Simulation summary

Compound & Space group & Case & Theory & Result & lab value \\
\hline
B2 nickel monoaluminide & Pm-3m & - & r²SCAN & mass density 6.06 g/cm3; signed distance to the hull of all other phases (positive above) -57 meV atom⁻¹; cohesive energy 4.80 eV per atom; N(E_F) 0.39 per eV per atom & density 5.9 g/cm³ (B2) \\
potassium beryllium fluoride (K3BeF5) & I4/mcm & - & PBEsol & net spin moment 0.0 μB per atom & - \\
HIn2Se6Ta3 & P6_3/mcm & - & PBEsol & net spin moment 0.0 μB per atom & - \\
titanium carbide (Ti3C) & P-3m1 & (10-13) face & PBEsol & electron work function 4.0 eV & - \\
Sr-Cu-In compound Sr3Cu2In3 & C2/m & (100) face & r²SCAN & adsorption energy of intact NH3 (r²SCAN) -0.76 eV & - \\
As4GeSr2 & I-42d & - & r²SCAN & net spin moment 0.0 μB per atom & - \\
B7Be3N7Te3 & P-1 & H_i center & the study of a defect (r2SCAN+rVV10, against HSE06's band edges) & defect formation energy for a midgap Fermi level, minimized over the allowed atomic chemical potentials 1.40 eV & - \\
Cl15Li31MnO8S & P4mm & - & PBE0 & ΔH_f -1.9 eV per atom & - \\
BaHO2Y & Imma & - & r²SCAN & shear modulus G 43 GPa; E 110 GPa & - \\
ordered Ni4Ga0.5Al0.5 & P4/mmm & - & r²SCAN & net spin moment 0.4 μB per atom & - \\
LiAlTe2 (lithium aluminum telluride) & I-42d & - & HSE06+D3 & mean atomic volume 28 Å3/atom & - \\
lead magnesium oxide (PbMg2O4) & P4_122 & - & HSE06 & calculated direct gap E_g^dir 2.93 eV; calculated band gap with SOC 2.93 eV & - \\
Hf2Zr6N & P-3m1 & (11-21) surface & r²SCAN & electron work function 3.2 eV & - \\
thallium scandium hafnium nitride (TlScHf2N2) & P6_3/mmc & - & LDA & mass density 12.16 g/cm3; signed distance to the hull of all other phases (positive above) 14 meV atom⁻¹; N(E_F) 0.37 per eV per atom & - \\
S16Se13Sn2W8 & P-1 & - & r2SCAN+rVV10 & mean atomic volume 22 Å3/atom & - \\
O11S4 & P1 & - & derived from HSE06, and from the study of self-trapping (r2SCAN+rVV10, with the carrier's self-interaction removed), with any spin-orbit correction & calculated E_g (incl. any SOC shift) − STH level depth 1.58 eV & - \\
B2 RuV & Pm-3m & spin-unpolarized & r²SCAN & calculated bandgap energy 0.0 eV & RuV (CsCl type, Pm-3m): band gap 0 eV (a metal, no gap) \\
Co3NiAs8 & Cm & - & r²SCAN & mass density 7.42 g/cm3; signed distance to the hull of all other phases (positive above) 14 meV atom⁻¹; cohesive energy 3.74 eV per atom; N(E_F) 0.19 per eV per atom & - \\
Fe3Na3O12Te2 garnet & - & - & HSE06 & calculated bandgap energy 4.0 eV & - \\
potassium copper tin oxide (K2Cu3SnO6) & P-3m1 & - & r2SCAN+U+rVV10 & mass density 4.52 g/cm3; signed distance to the hull of all other phases (positive above) 38 meV atom⁻¹ & - \\
RbHf2TiN4 & R3m & - & r²SCAN & net spin moment 0.0 μB per atom & - \\
Cu2ZnSiSe4 (copper zinc silicon selenide) & Pna2_1 & H_i center & the study of a defect (r2SCAN, against HSE06's band edges) & defect formation energy for a midgap Fermi level, minimized over the allowed atomic chemical potentials 1.75 eV & - \\
magnesium tin oxide (Mg2Sn3O8) & P-1 & - & r²SCAN & shear modulus G 72 GPa; E 184 GPa & - \\
CoFe7Mo12O48 & P1 & - & r2SCAN+U & shear modulus G 28 GPa; E 59 GPa & - \\
Th2Cu3Ag & P6/mmm & (20-21) surface & r²SCAN & E_surf 1.2 J m⁻² & - \\
rhombohedral K2Sn2O3 & R-3m & - & HSE06 & calculated direct gap E_g^dir 1.73 eV; calculated band gap with SOC 1.63 eV & - \\
copper indium hafnium selenide (CuInHfSe3) & Cmcm & - & r2SCAN+rVV10 & mass density 7.26 g/cm3; signed distance to the hull of all other phases (positive above) 63 meV atom⁻¹; cohesive energy 4.52 eV per atom & - \\
HfB2O5 & P21/c & - & HSE06 & calculated direct gap E_g^dir 6.42 eV & - \\
GeSe2 (germanium diselenide) & P2_1/c & - & r2SCAN+rVV10 & ΔH_f -0.3 eV per atom & GeSe2 (phase not stated): formation enthalpy -0.32198 eV/atom (298.15 K) \\
AlCaLaN4Si & P2_1 & - & HSE06 & ΔH_f -1.3 eV per atom & - \\
MnNi2CdSb2 & I-42d & (102) surface & r²SCAN & electron work function 4.5 eV & - \\
Au2B2LuNaPt6(10-11) & P6/mmm & - & r²SCAN & E_surf 1.4 J m⁻² & - \\